compound & space group & case & method & remark & result \\
\hline
Ge5Si11 & Cm & - & HSE06 & - & theoretical widest gap in the density of states around E$_{F}$ 1.086 eV; theoretical occupied-unoccupied gap 1.086 eV \\
VPO5 & P4/nmm & sheet, 2 layers & HSE06+D3 & - & CBM depth below vacuum 5.62 eV \\
Ga$_{3}$AlP$_{2}$As$_{2}$ & Cmm2, no. 35 & neutral Ga on the As site, 32-atom simulation cell, with respect to the elemental phases & mBEEF & doubtful: it includes the strain energy of another functional's geometry & ΔE$_{f}$ 3.00 eV \\
CoAsO$_{4}$ & C2/m, no. 12 & freestanding sheet, 4-layer & r²SCAN & - & CBM depth below vacuum 5.87 eV \\
La$_{4}$Zn$_{2}$In & R$\bar{3}$m, no. 166 & - & SevenNet-0 (machine-learned potential) & - & V/N 31.2 Å³/atom \\
ZrFe$_{6}$P$_{4}$ & P$\bar{6}$m2, no. 187 & - & PBEsol+DMFT & - & highest long-lived on-site d-electron moment in the paramagnetic (PM) phase 0.220 Bohr magnetons; instantaneous d-shell moment (maximum over sites) 1.681 Bohr magnetons \\
Sr$_{3}$LaAg$_{2}$Zn$_{2}$ & Cm, no. 8 & - & PBEsol & - & mean bond length at the Sr site for 7-fold coordination 3.298 Å; mean bond length at the La site for 7-fold coordination 3.252 Å \\
LiTl$_{2}$FeF$_{6}$ & Fm$\bar{3}$m, no. 225 & neutral vacant Tl site, supercell size: 40 atoms & PBEsol & doubtful & total magnetic moment per cell 19 Bohr magnetons \\
Ti$_{5}$TaRu$_{6}$ & Immm, no. 71 & - & HISS & - & N(E) within ~0.4 eV of E$_{F}$ 0.176 states/eV per atom \\
Sr$_{2}$BiSbO$_{6}$ & R3, no. 146 & - & PBEsol & - & formation energy from the elements -2.14 eV per atom \\
Ga$_{2}$Al$_{2}$P$_{3}$As & P1, no. 1 & neutral Ga on the P site (site 6 of 6), supercell size: 32 atoms & r²SCAN & - & average outward breathing displacement of the defect's nearest neighbours 0.105 Å; maximum host-atom displacement Δr$_{max}$ 0.142 Å \\
GeSi$_{5}$ & P$\bar{6}$m2, no. 187 & - & HSE06 & - & theoretical widest gap in the density of states around E$_{F}$ 0.959 eV; theoretical occupied-unoccupied gap 0.959 eV \\
Ca1 Cr1 Mo1 O6 & Cm & - & PBEsol & - & N(E) within ~0.4 eV of E$_{F}$ 0.332 states/eV per atom; DOS spin polarization near E$_{F}$ 67.73 %; highest spin moment of any atom 1.046 Bohr magnetons \\
PdGa$_{5}$ & I4/mcm, no. 140 & Au replacing Pd, sublattice concentration 1/4 & r²SCAN & - & energy of substitution 1.29 eV \\
GdBiO3 & Cm & - & optB86b-vdW+U & - & highest spin moment of any atom 6.841 Bohr magnetons \\
rhombohedral KO$_{3}$I (11$\bar{2}$0) & R3m, no. 160 & 12.3 Å thin film & r²SCAN & - & CBM depth below vacuum 2.74 eV \\
ZnGa4As4S & R3m & - & MACE-MPA-0 (machine-learned potential) & - & K$_{0}$ 66 GPa \\
NaAgCl$_{6}$ & P$\bar{1}$, no. 2 & neutral vacant Cl site (3-fold site), supercell size: 32 atoms & DD-RSH-CAM & - & theoretical widest gap in the density of states around E$_{F}$ 2.130 eV; theoretical occupied-unoccupied gap 1.828 eV; total magnetic moment per cell 1 Bohr magnetons; highest spin moment of any atom 0.368 Bohr magnetons \\
Zr$_{2}$TiSe$_{6}$ & C2/m, no. 12 & - & MS-B86bl & doubtful: it includes the strain energy of another functional's geometry & formation energy from the elements -1.25 eV per atom \\
RhNbO$_{4}$ (010) & P2/c, no. 13 & 17.1 Å thin film & BEEF-vdW & doubtful: it includes the strain energy of another functional's geometry & surface energy σ 1.33 J/m^2 \\
Pt$_{8}$Sb (110) & I4/mmm, no. 139 & 11.9 Å thin film & HSE06 & - & N(E) within ~0.2 eV of E$_{F}$ 0.790 states/eV per atom \\
Ti$_{2}$Ge & P4/nmm, no. 129 & neutral Ti self-interstitial, Ti-rich environment, 24 atoms per supercell & TM & doubtful: it includes the strain energy of another functional's geometry & ΔE$_{f}$ 3.14 eV \\
USbTe & P4/nmm & (100) surface, 6.4 Å film & HSE03 & - & magnetic moment 0.82 Bohr magnetons per atom \\
Ni$_{6}$InSb & P4/mmm, no. 123 & Mn replacing Ni (next to 4 In and 8 Ni), sublattice concentration 1/24 & PBEsol+DMFT & - & highest long-lived on-site d-electron moment in the paramagnetic (PM) phase 3.521 Bohr magnetons; instantaneous d-shell moment (maximum over sites) 3.673 Bohr magnetons \\
SrInAlGe$_{2}$ (11$\bar{2}$0) & P3m1, no. 156 & 8.7 Å thin film & r²SCAN & - & theoretical direct gap E$_{g}$,dir 0.242 eV \\
CrIrGa$_{2}$ (110) & Fm$\bar{3}$m, no. 225 & 4.3 Å thin film & HSE06 & - & theoretical energy gap 0.00 eV \\
Ta2W3S10 & Cm & sheet, 2 layers & r²SCAN & - & vacuum work function 5.92 eV \\
Ga$_{2}$Al$_{4}$P$_{3}$Sb$_{3}$ & P$\bar{4}$m2, no. 115 & - & r²SCAN & - & formation energy from the elements -0.38 eV per atom \\
2H ε-gallium selenide & - & C replacing Se (site 1 of 2), sublattice concentration 1/16 & rVV10 & doubtful & energy of substitution 3.73 eV \\
ZrTi$_{2}$SiO$_{8}$ (010) & Cmmm, no. 65 & 9.7 Å thin film & HSE06 & - & average nearest-neighbor distance 1.826 Å; film thickness measured between the outermost atomic centers 8.886 Å; shortest interatomic distance 1.692 Å \\
Bi$_{8}$Te$_{3}$ & R$\bar{3}$m, no. 166 & Sn replacing Bi (site 1 of 4), doped with 4.17% tin & LDA & - & theoretical occupied-unoccupied gap 0.000 eV \\
Y$_{2}$Ni$_{3}$AlSi$_{4}$ & P$\bar{4}$m2, no. 115 & - & r²SCAN & - & N(E) within ~0.4 eV of E$_{F}$ 0.297 states/eV per atom \\